Simulation summary

PBEsol+D3(BJ) run on ordered Rb0.5K0.5MgSb [P4mm, tetragonal] finished: mean electron mass = 0.28 electron masses
DFT-r2SCAN run on LaSc3O6 [R3, rhombohedral] finished: static permittivity = 22.5
HISS run on NaBaAgVSe4 [I-4, tetragonal] finished: volume = 27.3 Å³ per atom
MACE-MPA-0+D3(BJ) (machine-learned potential) run on AgCoSeS [Cm, monoclinic] finished: elastic Debye temperature = 204.2 K